Computed values

Ag3CoCl2F6 [No. 2]; r2SCAN+U; hole mass (at 20° from [101]) 1.9 m_e; hole mass (at 12° from b) 3.0 m_e; hole mass (at 11° from [10−1]) 7.3 m_e